| crystal | symmetry | theory | mean Ir-site bond distance (CN = 10) [Å] |
|---|---|---|---|
| PdIr3Ge4 | Pm | GGA-PBE | 2.737 |